Crystal; Theory; Height of Pt above the clean surface's top atoms [Å]; Displacement of Pt from the lattice site [Å]; Distance from Pt to the nearest Ti [Å]; Bader charge of Pt [e]; Largest displacement of a host atom [Å]
Si/Ti-terminated (0001) face of Ti5Si3 with one platinum atom substituted at a top-layer silicon site; rev-vdW-DF2; 0.04; 0.04; 2.53; -1.51; 0.24